First-principles data

amorphous InGaZnO4 of low density (4.75 g/cm³), nearest metal to an H on metal at an O vacancy holding two H (charge 0) by LAK on r2SCAN geometries (remark: such values missed their lab check, which had only other elements; a learned potential made the glass) -> site-averaged magnitude of C_Q for ¹¹⁵In (5 sites with In in that position) 315 MHz, lower end of the range of ¹¹⁵In C_Q magnitudes at 5 indium sites 189 MHz, ¹¹⁵In C_Q magnitude (max. of 5 In sites) 467 MHz, SD (1σ) of abs(C_Q) for ¹¹⁵In over 5 In sites 133 MHz
amorphous multicomponent oxide with In, Ga and Zn cations in a mole ratio of 5:1:6, Zn atom (bonded to 4 O; to 5 O without the defect; 3.86 Å from the defect) at interstitial H (charge -1; as H on metal; nearest metals Zn at 1.7 Å, Zn at 1.7 Å, Zn at 1.8 Å, In at 2.9 Å and Zn at 3.3 Å) by LAK on r2SCAN geometries (remark: such values missed their lab check; a learned potential made the glass; usually not the lowest form at this charge; includes a lasting rearrangement of the glass) -> zinc-67 quadrupolar coupling C_Q -16.6 MHz
slab model of the monoclinic ZrO2 (111) surface (P21/c, free-standing, 5 cation layers), after adsorption of 1 HF per 49 Å² on each of the two surfaces by one-shot HSE06 on r2SCAN+rVV10 orbitals and geometries (remark: not checked against measurements; sensitive to the arrangement of H; the k-mesh can miss a band edge) -> E_ea relative to the bulk conduction-band edge (mean of both sides) 3.07 eV
gas-phase dissociative electron attachment e⁻ + SnCl4(NMe3) → SnCl4⁻ + NMe3 by ωB97M-V//ωB97X-D3(BJ) (remark: not checked against measurements) -> 0 K thermochemical threshold energy -1.63 eV
pseudomorphic iron on tungsten (110) by r2SCAN+rVV10 (remark: this method missed its lab check on wetting) -> layer 1 addition energy per atom, relative to the equilibrium bulk metal (negative: wets) -0.17 eV, incremental formation energy per atom of layer 2 vs. unstrained bulk metal 0.01 eV, incremental formation energy per atom of layer 3 vs. unstrained bulk metal 0.18 eV, areal energy cost of depositing the first monolayer from the bulk metal (negative if favorable) -0.38 J m-2, −E_ads per atom for the first monolayer, relative to free atoms (positive = bound) 5.05 eV, energy per atom for the first ML to go subsurface, under the outermost substrate layer 0.72 eV
clean (100)-oriented TiN surface, C atom (bonded to H, 2 C and Ru; one of 5 alike) of intact adsorbed (benzene)(1,3-cyclohexadiene)ruthenium, coverage = 0.86/nm2 by r2SCAN+rVV10 (remark: partly dissociated, with a bond stretched by over 18%) -> bonded C–H distance 1.09 Å, shortest C–C bond length 1.43 Å, max. C-C bond distance 1.51 Å, bonded C–Ru distance 2.22 Å, Δz above the uppermost heavy atom of the adsorbate-free surface 3.2 Å
aqueous [ReOF5(H2O)], pentagonal bipyramidal, singlet by ωB97M-V/SMD//B3LYP-D4 with no outer waters -> highest occupied molecular orbital (HOMO) energy -13.337 eV, E(LUMO) (may correspond to a diffuse state) -2.345 eV, solvation free energy (continuum model) -75.4 kJ/mol, magnitude of the dipole moment 9.02 D
BN [F-43m], H on N's site, charge +2, no free-carrier scattering, 1e20 defects/cm³ by r2SCAN + T-matrix and Boltzmann transport (remark: this method missed its lab check on dopants that give free carriers; the defect's scattering is probably a little low) -> mean defect scattering rate of 3 THz phonons 0.53 ns⁻¹, mean defect scattering rate of 4 THz phonons 1.8 ns⁻¹, mean defect scattering rate of 6 THz phonons 12 ns⁻¹, mean defect scattering rate of 8 THz phonons 63 ns⁻¹, mean defect scattering rate of 12 THz phonons 240 ns⁻¹, mean defect scattering rate of 16 THz phonons 120 ns⁻¹